Calculated properties

low-density non-crystalline InGaZnO₄ (mass density 5.53 g/cm³), Ga atom (bonded to 5 O; 3.25 Å from the defect) at interstitial H (charge -1; as H on metal; nearest metals Zn at 1.6 Å, Zn at 2.0 Å, Zn at 2.6 Å, Ga at 3.1 Å and Ga at 3.2 Å) by HSE06 on r2SCAN geometries (remark: such values missed their lab check; a learned potential made the glass; usually not the lowest form at this charge) => ⁷¹Ga quadrupole coupling C_Q (eQV_zz/h) -15.0 MHz
bare Si(100), with buckled dimers (p(2×2)), one impact of a neutral 35 eV Ar atom, incident along the normal, on a line that passes 1.79 Å from Si at the top and 0.84 Å from Si 1.4 Å below the top, slab at 0 K, depths below the host's highest atom, negative above it by r2SCAN molecular dynamics (remark: one trajectory, not a mean) => kinetic energy (KE) of the substrate atoms at a simulation time of 429.7 fs 8.20 eV, kinetic energy (KE) of the substrate atoms at a simulation time of 513.7 fs 7.72 eV
HfO₂ with the tetragonal P42/nmc structure, pinned to the (111) surface mesh of the polar phase at -1% biaxial strain, own lowest-energy film orientation by DFT-PBEsol (remark: the same calculation in r2SCAN+rVV10 missed its lab check; functionals disagree widely) => direction-averaged clamped-strain static permittivity 166.6, clamped static out-of-plane κ for a fourfold axis about 55° to the film normal 300.3, lowest principal static dielectric constant at constant strain 17.9, ε2^S (static, ε1^S ≤ ε2^S ≤ ε3^S, principal values) 61.0, highest principal component of the static clamped-strain permittivity 420.9
a-SiO₂ terminated by OH at an areal density of 4.1 nm⁻², band of the C-C stretch of CH bonded to two C (mixed with the bend of CH bonded to two C; the 2nd highest in wavenumber of 4 such; one mode per cell) at the reacting site after the step O-H* + SiPh(OMe)3 → O-SiPh(OMe)2* + MeOH, cell covering 1.5 square nanometres by DFT-PBEsol (remark: such values missed their lab check in r2SCAN+rVV10; one small patch, and a learned potential made the glass; the product may have lower forms) => harmonic wavenumber 1355 cm-1